1. Si(100)-(2×1), with one H on each dimer atom, etch step (*Ge)2(*SiH)SiF + HF(g) → (*Ge)(*SiH)SiF2 + *GeH (HF breaking the Si-Ge back bond; Ge in place of two of the site's Si neighbours), 1.18 nm² cell: RPBE//r2SCAN+rVV10 (remark: r2SCAN+rVV10 missed its lab check on barriers) ΔE‡ relative to the adsorbed state 1.52 eV, transition-state energy relative to the separated reactants 1.46 eV, backward reaction barrier 1.70 eV
2. fluorinated rutile SnO2(110), with 9.3 F per nm², ligand transfer F* + AlCl(CH3)2 → CH3* + AlFCl(CH3), which hands CH3 to a top Sn atom (originally bonded to 5 O and 1 F), 1.29 nm² cell: rev-vdW-DF2//r2SCAN+rVV10 (remark: r2SCAN+rVV10 missed its lab check on barriers; a barrierless path may exist; a higher saddle may lie on the way; a lower path may exist; its electronic state is in doubt; much of the barrier may be the way back from a partly reacted state; other bonds change too; sensitive to the slab's thickness; the path was followed in a higher electronic state) activation energy from the initial state 2.08 eV
3. SiO$_{2}$(101) (α-cristobalite) with a surface hydroxyl density of 4.9 nm⁻² in the form of single silanols, etch step (*NH)(*O)2SiF + HF(g) → (*O)2SiF2···*NH2 (HF adding across the Si-N back bond; NH in place of one of the site's O neighbours), 1.63 nm² surface cell: ωB97M-V//r2SCAN+rVV10 (remark: r2SCAN+rVV10 missed its lab check on barriers) ΔE‡ relative to the adsorbed state 1.10 eV, transition-state energy relative to the separated reactants 0.68 eV, backward reaction barrier 1.11 eV
4. amorphous Si$_{2}$N$_{2}$O with surface coverages of 1.7 nm⁻² for NH$_{2}$, 3.4 nm⁻² for OH and 3.4 nm⁻² for NH, reaction BuSH → SBu* + H* (by S-H scission, opening one of the surface's Si-N bonds; BuSH = butanethiol), 1.18 nm² supercell: r2SCAN+rVV10 (remark: this method missed its lab check on barriers; its edge-sharing tetrahedra may be unusually reactive; one patch of a glass that a learned potential made; the slab has a lower form) ΔE‡ (from the adsorbed state) 1.43 eV, transition-state energy relative to the separated reactants 0.70 eV